potassium iodate in R3c | DD-RSH-CAM with spin-orbit coupling | calculated smallest vertical gap relative to the band gap Eg, both from DD-RSH-CAM: 0.00 eV
Rb2BaGeTe4 in P212121 | r²SCAN+rVV10 | density: 4.72 g cm⁻³ | energy above the lowest-energy combination of other phases: 19 meV per atom | atomisation energy per atom: 3.34 eV/atom